First-principles data

HgMgO$_{3}$Zn in P2/m (ε_[001] = +1%, uniaxial) was studied in B1WC, where its calculated band gap E$_{g}$ equals 2.12 eV.

ordered In$_{0.5}$Ga$_{0.5}$S in Pmn2$_{1}$ (ε_[010] = -1.6%, uniaxial) was studied in TM, where its calculated band gap E$_{g}$ equals 2.16 eV.

Within HSE06 hybrid DFT, Pb2CoZnO2Se2 in P3m1 (remark: not the ground state) is found to have a calculated band gap E$_{g}$ of 2.01 eV.

Within HSE06 hybrid DFT, GaSnTi$_{4}$ in C2/m is found to have a calculated band gap E$_{g}$ of 0.00 eV.

Within WC, Ba2Y2AgAuSe2Te4 in Amm2 is found to have a calculated band gap E$_{g}$ of 0.77 eV.

Within HSE06 hybrid DFT, GeW$_{7}$ in Pm$\bar{3}$ is found to have a calculated band gap E$_{g}$ of 0.00 eV.

monoclinic TlKRb2I4 in P2/m, No. 10 (+2.4% uniaxial strain parallel to [100]) was studied in LMBJ, where its calculated band gap E$_{g}$ equals 4.61 eV.

Within HSE06 hybrid DFT, NWZr in P31m is found to have a calculated band gap E$_{g}$ of 0.00 eV.